Calculated properties

barium aluminum niobate (space group Fm-3m); MACE-MPA-0 (machine-learned potential) (remark: without LO-TO splitting); ω<sub>max</sub>(Γ): 731 cm^-1
Cd<sub>2</sub>Ga<sub>2</sub>O<sub>5</sub> (space group P-3m1), pressurized to 6 GPa; rev-vdW-DF2 (remark: without LO-TO splitting); ω<sub>max</sub>(Γ): 529 cm^-1